First-principles data

In experiments on ZrSiO4 (amorphous), the band gap is 6.0 eV. Within HSE06, scheelite-type zirconium(IV) silicate is found to have a theoretical bandgap energy of 6.05 eV.
Within SOGGA, orthorhombic TaNb₃W₂Mo₆ [Immm, orthorhombic] (at 3 GPa) is found to have a theoretical bandgap energy of 0.00 eV.
Within HSE06, trigonal Hf₄SnS₆Se₄ [P3m1, trigonal] (at 0.5 GPa) is found to have a theoretical bandgap energy of 1.24 eV.
Within DD-RSH-CAM, PtF4 [I41md] (+1.5% uniaxial strain along [110]) is found to have a theoretical bandgap energy of 5.43 eV.
Within LDA, cubic Ti₆GeSb [Pm3̄, cubic] is found to have a theoretical bandgap energy of 0.00 eV.
rhombohedral Tl₃WO₃F₃ [R3, rhombohedral] was studied in DD-r2SCANH, where its theoretical bandgap energy equals 5.68 eV.
Within optB88-vdW, hexagonal SrAg₄Zn [P6̄m2, hexagonal] (+3% biaxial strain in the (0001) plane, other dimensions held) is found to have a theoretical bandgap energy of 0.00 eV.
triclinic C₂₀H₂₀AsF₆O₄S₁₂ [P1̄, triclinic] (at 4 GPa) was studied in HSE06+D3(BJ), where its theoretical bandgap energy equals 0.00 eV.
monoclinic CaSnCl₄ [C2/m, monoclinic] was studied in LDA, where its theoretical bandgap energy equals 2.78 eV.
Within AM05, SnGeSc4Se8 [R3m] is found to have a theoretical bandgap energy of 0.68 eV.
Within HSE06, cubic La₂SbSe [Fd3̄m, cubic] is found to have a theoretical bandgap energy of 0.00 eV.
Ca2BiTlS5 [Cmc21] (at 6 GPa) was studied in HSE06, where its theoretical bandgap energy equals 1.35 eV.
Within PBEsol, CoNi2Hg [P4/mmm] is found to have a theoretical bandgap energy of 0.00 eV.
Hf6RuRh [I4/mmm] was studied in HSE06, where its theoretical bandgap energy equals 0.00 eV.
Within GW (G₀W₀@r2SCAN), triclinic KGaBr₆ [P1, triclinic] (on the lattice of RbGaBr6) is found to have a theoretical bandgap energy of 5.10 eV.
Within PBEsol, orthorhombic W₂MoGe₆ [C222, orthorhombic] is found to have a theoretical bandgap energy of 0.00 eV.
orthorhombic HfRhGe [Pnma, orthorhombic] was studied in HSE06, where its theoretical bandgap energy equals 0.00 eV.
rhombohedral Pd₂AuBi₄ [R3̄m, rhombohedral] was studied in PBEsol, where its theoretical bandgap energy equals 0.00 eV.
tetragonal CuMoFe₂Pt₄ [P4/mmm, tetragonal] (-0.75% biaxial strain in the (001) plane) was studied in HSE06, where its theoretical bandgap energy equals 0.00 eV.
trigonal CaPAsO₆ [P312, trigonal] (on the lattice of CaSbAsO6) was studied in vdW-DF3-opt2, where its theoretical bandgap energy equals 2.26 eV.
trigonal HfZrSbAs [P3̄m1, trigonal] was studied in PBEsol, where its theoretical bandgap energy equals 0.00 eV.
monoclinic BeAg₂SnTe₄ [C2, monoclinic] was studied in HSE06, where its theoretical bandgap energy equals 1.10 eV.
Ti5Pt3 [P-4m2] was studied in WC, where its theoretical bandgap energy equals 0.00 eV.
Experiment gives PbO (Pbcm) a band gap of 2.8 eV (massicot). orthorhombic plumbous oxide was studied in DD-RSH-CAM, where its theoretical bandgap energy equals 3.26 eV.